| formula | space group | system | functional | remark | result |
|---|---|---|---|---|---|
| diffusion of Ta along the Σ9 (221)[11̄0] symmetric tilt grain boundary of fcc Rh | - | - | DFT-PBEsol | the same calculation in r2SCAN missed its lab check | segregation energy from the energetically most favorable site in bulk rhodium (negative if exothermic) -0.22 eV |
| B4 zinc(II) oxide | - | Sn_Zn-F_O associate, minimum-energy configuration at every charge state | DFT-HSE06 | the pair may not be bound; not checked against measurements | change in defect formation energy at -1.5% volumetric strain under hydrostatic deformation, charge state +3, Fermi level at the VBM 322 meV; change in defect formation energy at +1.5% volumetric strain under hydrostatic deformation, charge state +3, Fermi level at the VBM -323 meV; formation energy at -2% (001) biaxial strain relative to the unstrained crystal, charge state +3, Fermi level at the valence band maximum 598 meV; formation energy at +2% (001) biaxial strain relative to the unstrained crystal, charge state +3, Fermi level at the valence band maximum -642 meV; ΔE_form (-1% strain, uniaxial stress ∥ [100], q = +3, EF at VBM, most stable orientation) 135 meV; ΔE_form (+1% strain, uniaxial stress ∥ [100], q = +3, EF at VBM, most stable orientation) -43 meV |
| reconstructed bare β-Si₃N₄(0001) | - | one impact of a neutral 5 eV Cl atom, 0 K slab, normal-incidence trajectory whose line lies 1.78 Å from N 0.8 Å under the top and 0.46 Å from Si 1.9 Å under the top, taken at the projectile's force maximum | PBEsol on r2SCAN geometries | not checked against measurements; one trajectory, not a mean | P.E. w.r.t. the resting slab and a non-interacting projectile 2.40 eV |
| the reaction Co(EtCp)2* → Co(cyclo[C(CHCH3)CHCHCHCH])(EtCp)* + H* on Si-terminated CoSi2(111) precovered with 8.1 H per nm² | - | 1.49 nm² cell | rev-vdW-DF2 | this method missed its lab check on clean surfaces' barriers; the layer has a lower arrangement that the search missed; it binds differently on the clean surface | ΔETS relative to the clean surface (gas-phase reference for both) 0.34 eV |
| the gas-phase abstraction Ta(CH3)3Cl2 + O → Ta(CH2)(CH3)2Cl2 + OH | - | - | ωB97M-V//ωB97X-D3(BJ) | this method missed its lab check on transition metals' reaction enthalpies | ΔrH(298 K) -22.9 kJ/mol; Gibbs free energy change for the reaction at 100 °C and 1 bar -37.7 kJ/mol; Gibbs free energy change for the reaction at 200 °C and 1 bar -41.9 kJ/mol; Gibbs free energy change for the reaction at 300 °C and 1 bar -46.2 kJ/mol; Gibbs free energy change for the reaction at 400 °C and 1 bar -50.6 kJ/mol |
| cobalt aluminide | Pm3̄m, #221 | randomly distributed Al vacancies, 6.1 per 100 lattice sites, i.e. 12% of the Al sublattice, ferromagnetic initialization | LDA on PBEsol geometries | not fully relaxed | magnetic moment magnitude averaged over atoms 0.02 μB; largest local magnetic moment magnitude 1.15 μB |
| acetylacetone (enol) adsorbed on Si(100)-(2×1), with one Br on each dimer atom | - | coverage 0.85 per nm², intact | HSE06-D3//r2SCAN+rVV10 | not checked against measurements | binding energy to the surface (negative if bound) -0.49 eV |
| fluorinated monoclinic-ZrO₂(001) slab with 7.5 bridging F atoms/nm² | - | recoil ejection of ZrF from the surface, kick away from the surface along its normal, on ZrF as a whole incl. bridging ligands, 4 Zr-O, 1 Zr-F and 1 F-Zr anchoring bonds, Zr 1.14 Å below the topmost atom, 1.07 nm² cell, 0 K | r2SCAN molecular dynamics | not checked against measurements; may be off, as the trajectory didn't conserve energy well; it passes close to another atom; the threshold for a recoil of one of its atoms alone could be quite different | recoil threshold Eth, Zr removed as ZrF₂O 12.0 eV |
| the reaction Si2Cl6* → SiCl2SiCl3* + Cl* on Si-terminated NiSi2(111) precovered with 5.2 CO per nm² | - | 1.15 nm² cell | harmonic transition-state theory on RPBE//rev-vdW-DF2 | the surface itself rearranges; may be too fast, as any rise to the separated fragments isn't counted; the reactant is unbound in this method, so this means little | lg(k_fwd/s⁻¹) at 200 °C -8.7; lg(k_fwd/s⁻¹) at 300 °C -5.1; lg(k_fwd/s⁻¹) at 400 °C -2.6 |
| F-bearing a-SiO₂ + 4.1 HF(ads)/nm² in a rearranged geometry | - | reaction HF(g) → HF(surface, split or whole), lateral cell area of 1.45 nm² | RPBE//r2SCAN+rVV10 | not checked against measurements; a rebuilt layer, which a real surface needn't reach; one patch of a glass that a learned potential made | mean energy of reaction for building up this coverage from zero -0.56 eV; incremental reaction energy, averaged from 2.8 per nm² up to this coverage -0.66 eV |
| bare TiO₂ anatase (101) surface | - | surface Ti atom (bonded to 5 O, and to S of the adsorbate; 0.7 Å below the adsorbate-free surface's top heavy atom) beside intact adsorbed EtSH, at a coverage of 0.86/nm² | r2SCAN on r2SCAN+rVV10 geometries | - | Ti Bader charge (ground state) 2.26 e; Q_Bader of Ti (final state, incl. core-hole charge) 2.05 e |
| dimolybdenum carbide | Pbcn, #60 | Clᵢ defect, lowest-energy Cl interstitial, CN = 6 Mo + 3 C, off-lattice displacement of host C, Cl referenced to gas-phase Cl₂ | PBEsol on rescaled r2SCAN geometries | not checked against measurements; the lowest interstitial has a host atom off its site, which may take a high barrier to reach; in the undisturbed crystal it would dissolve less, bind to vacancies more strongly and perhaps move faster | dissolution energy neglecting zero-point vibrations 4.74 eV; dissolution energy with r2SCAN zero-point correction 4.79 eV |
| C11b WSi₂ (114)[11̄0] symmetric tilt grain boundary containing interstitial F | - | 0.82 nm² per solute atom | DFT-PBEsol | not checked against measurements; on the faces it's nearly two separate defects | Rice-Wang ΔW_sep per solute, most favorable free-surface site on either side of the fracture (< 0 embrittling) -4.19 eV |
| intermediate of the gas-phase ligand exchange Ta(N(CH3)2)5 + BH3 → TaH(N(CH3)2)4 + BH2N(CH3)2 | - | 2S+1 = 1, both reactant-side and product-side bonds present | ωB97M-V//ωB97X-D3(BJ) | not checked against measurements | ΔH(298 K) relative to separated reactants -176.1 kJ/mol |
| tetragonal P42/nmc HfO₂ with Ho substituting 6.25% of the cation sites and charge-compensating vacancies on 1.56% of the O sites | - | stress-free, Hf₃₀Ho₂O₆₃ SQS supercell, one configuration | r2SCAN+rVV10 | - | effective coordination of Ho atoms 7.7; average bond length of Ho 2.315 angstrom; effective coordination of Hf atoms 6.7; average bond length of Hf 2.142 angstrom; effective coordination of O atoms 3.4; average bond length of O 2.151 angstrom |
| amorphous Ga₂O₃ | - | O atom (bonded to 3 Ga; 2.92 Å from the defect) at an O vacancy holding one H (charge -1; as H on metal; the missing O was bonded to 3 Ga; nearest metals Ga at 1.6 Å, Ga at 1.9 Å, Ga at 2.1 Å, Ga at 3.2 Å and Ga at 3.4 Å) | HSE06 on r2SCAN geometries | such values missed their lab check; a learned potential made the glass; metals trap two of the electrons | ¹⁷O NMR quadrupolar coupling parameter C_Q 5.25 MHz |